DFT results

At the HSEsol level, Cu3Au-type MnPt3 shows a near-Fermi-level density of states (DOS, window half-width ≈ 0.4 eV) of 0.504 states/eV per atom, a spin polarisation near the Fermi level of 8.06 % and a largest local magnetic moment (spin contribution) of 4.286 Bohr magnetons. Experiment gives MnPt3 (Pm-3m) an ordered moment of 3.6 μB (Cu3Au type, for Mn, 77 K, atomically ordered).
According to r2SCAN, the neutral Vac_Cd defect (site 1 of 2) in Cd4SnS5 [I4/mmm] (50-atom cell) has a near-Fermi-level density of states (DOS, window half-width ≈ 0.4 eV) of 0.104 states/eV per atom.
According to PBEsol, the Sn_Si defect (3-fold site) in La2CuSi2 [C2/m] (1 in 12) has a near-Fermi-level density of states (DOS, window half-width ≈ 0.4 eV) of 0.622 states/eV per atom.
According to PBEsol, the Ba_La defect in SrLaRu2Ge2 [P4mm] (1 in 4) has a near-Fermi-level density of states (DOS, window half-width ≈ 0.4 eV) of 0.609 states/eV per atom.
At the PBEsol level, LaY2ScP4 [P2/m] shows a near-Fermi-level density of states (DOS, window half-width ≈ 0.4 eV) of 0.142 states/eV per atom.
At the r2SCAN level, the Fe_Pt defect in BaMgPt2Al [I-4m2] (1 in 10) shows a near-Fermi-level density of states (DOS, window half-width ≈ 0.4 eV) of 0.459 states/eV per atom, a spin polarisation near the Fermi level of -4.13 %, a M_tot per cell of 2.78 Bohr magnetons and a largest local magnetic moment (spin contribution) of 2.957 Bohr magnetons.
According to TM, the In_Au defect in Ni4AuS8 [F-43m] (1 in 4) has a near-Fermi-level density of states (DOS, window half-width ≈ 0.4 eV) of 0.583 states/eV per atom.
At the PBEsol level, ScVAu4 [P4/mmm] shows a near-Fermi-level density of states (DOS, window half-width ≈ 0.4 eV) of 0.553 states/eV per atom, a spin polarisation near the Fermi level of 40.38 % and a largest local magnetic moment (spin contribution) of 1.526 Bohr magnetons.
According to r2SCAN, the neutral Ca_Ir defect in CaIr4Zn8 [I4/mmm] (26-atom cell) has a near-Fermi-level density of states (DOS, window half-width ≈ 0.4 eV) of 0.384 states/eV per atom.
At the HSEsol level, IrCo3Ni [Cm] shows a near-Fermi-level density of states (DOS, window half-width ≈ 0.4 eV) of 0.293 states/eV per atom, a spin polarisation near the Fermi level of -18.42 % and a largest local magnetic moment (spin contribution) of 2.240 Bohr magnetons.
At the PBEsol level, In8Te3Se2S3 [Cm] shows a near-Fermi-level density of states (DOS, window half-width ≈ 0.4 eV) of 0.436 states/eV per atom.
According to r2SCAN+rVV10, the Sn_Mg defect (site 2 of 3) in Mg5Sb [Cmmm] (1 in 30) has a near-Fermi-level density of states (DOS, window half-width ≈ 0.4 eV) of 0.384 states/eV per atom.
At the HSE06 level, the Pb_In defect in In3Te4 [P-43m] (1 in 12) shows a near-Fermi-level density of states (DOS, window half-width ≈ 0.4 eV) of 0.366 states/eV per atom.
According to HSE06, the Ag_Mg defect in MgPtCu4 [F-43m] (1 in 4) has a near-Fermi-level density of states (DOS, window half-width ≈ 0.4 eV) of 0.272 states/eV per atom.
At the WC level, W substituting for Ni in Ni [Fm-3m] (12.5% W) shows a near-Fermi-level density of states (DOS, window half-width ≈ 0.4 eV) of 1.202 states/eV per atom, a spin polarisation near the Fermi level of -21.09 %, a M_tot per cell of 1.32 Bohr magnetons and a largest local magnetic moment (spin contribution) of 0.663 Bohr magnetons.
At the PBEsol level, Au substituting for Pd (site 3 of 5) in Pd2CuSn [Pmmm] (12.5% Au) shows a near-Fermi-level density of states (DOS, window half-width ≈ 0.4 eV) of 0.465 states/eV per atom.
According to r2SCAN, the Sc_Y defect in LaY2Ir7Cu2 [C2/m] (1 in 6) has a near-Fermi-level density of states (DOS, window half-width ≈ 0.4 eV) of 0.679 states/eV per atom.
At the HSE06 level, BaMg6Al2 [P4/mmm] shows a near-Fermi-level density of states (DOS, window half-width ≈ 0.4 eV) of 0.353 states/eV per atom, a G_Hill of 27.34 GPa, a Young's modulus E in the Hill approximation of 66.04 GPa, an elastic stiffness coefficient c11 of 81.66 GPa, an elastic stiffness coefficient c12 of 6.64 GPa and an elastic stiffness coefficient c13 of 28.03 GPa.
At the r2SCAN level, the (111) face of MnSb2 [Pa-3] (3.7 Å film) shows a near-Fermi-level density of states (DOS, window half-width ≈ 0.4 eV) of 0.446 states/eV per atom, a spin polarisation near the Fermi level of -28.44 % and a largest local magnetic moment (spin contribution) of 3.839 Bohr magnetons.
According to HSE06, Mo substituting for Au in purple plague (AuAl2) [Fm-3m] (6.25% Mo) has a near-Fermi-level density of states (DOS, window half-width ≈ 0.4 eV) of 0.297 states/eV per atom.
According to PBEsol, HfAl2Ga [F222] has a near-Fermi-level density of states (DOS, window half-width ≈ 0.4 eV) of 0.330 states/eV per atom.
At the r2SCAN level, the neutral Pd_Zn defect in ordered Mg0.5Zn0.5Pd [I4/mmm] (32-atom cell) shows a near-Fermi-level density of states (DOS, window half-width ≈ 0.4 eV) of 0.236 states/eV per atom.
According to r2SCAN+SOC, the neutral Vac_Y defect (next to 2 Al and 5 Ga) in ordered YGa0.75Al0.25 [Pmm2] (32-atom cell) (remark: doubtful: the average over energy may be far from the value at the Fermi level itself, and can even change the other way) has a near-Fermi-level density of states (DOS, window half-width ≈ 0.4 eV) of 0.720 states/eV per atom.
At the LDA level, V5RuGa2 [P-4m2] shows a near-Fermi-level density of states (DOS, window half-width ≈ 0.4 eV) of 1.067 states/eV per atom.